Computed values

* Mo2Hf2C3 (C2/m): DFT (r2SCAN) D_calc 10.91 g cm⁻³, E_hull (compound itself excluded from the hull) 43 meV per atom, cohesive energy 7.32 eV per atom, Fermi-level density of states 0.39 per eV per atom
* AlBe4Hf4Ge3 (P-6m2): DFT-PBEsol D_calc 9.44 g cm⁻³, E_hull (compound itself excluded from the hull) 34 meV per atom, Fermi-level density of states 0.31 per eV per atom
* Sn2CuIr3Ta3NaSb2 (R3m): DFT (r2SCAN) D_calc 11.66 g cm⁻³, E_hull (compound itself excluded from the hull) 21 meV per atom, cohesive energy 5.63 eV per atom
* Mo2Si2O7 (P-31m): r2SCAN+U D_calc 4.08 g cm⁻³, E_hull (compound itself excluded from the hull) 14 meV per atom